DFT results

Crystal & Space group & Case & Theory & Result \\
\hline
WTe2 (tungsten telluride) & - & freestanding sheet & PBE & electron affinity 3.46 eV \\
As6In7P & R3 & - & PET-MAD-S 1.6 (machine-learned potential) & volume 28.0 Å³ per atom \\
AsGa5N4 & R3m & - & PBEsol & density 6.025 g/cm³; mean distance to the nearest neighbour 1.994 Å; lattice constant a 3.299 Å; lattice constant c 42.07 Å; mean distance from the N site to its 4 nearest neighbours 1.986 Å \\
CdHg2Mg2Te5 & I-4m2 & - & PBE & calculated smallest direct gap 0.654 eV \\
NaCuS & P4/nmm & +2% biaxial strain in the (001) plane & PBEsol & lowest optical phonon at the zone centre (negative if imaginary) 75.60 cm⁻¹ \\
GeTa & F-43m & - & PET-MAD-S 1.6 (machine-learned potential) & volume 24.5 Å³ per atom \\
Li2NbO6Ta & R-3 & under uniaxial strain of +1% in the [11-20] direction & MACE-MPA-0 (machine-learned potential) & volume 11.1 Å³ per atom \\
TlBiMo2O6 & Pmm2 & -3% biaxial strain in the (100) plane & r²SCAN+rVV10 & longest distance from O to its first shell of neighbours 2.194 Å; strain normal to the (100) plane 2.575 % \\